First-principles data

Crystal; Space group; Case; Functional; Residual electrical resistivity [μΩ cm]; Specific residual resistivity of the defects ρ_0/c [μΩ cm per % of sites]
cubic Rh (rhodium); Fm-3m, #225; randomly distributed substitutional Ag on Rh sites, concentration of 12.0 per 100 host sites, no thermal vibrations, isotropic average; LDA + Kubo-Greenwood on PBEsol geometries; 24.9; 2.1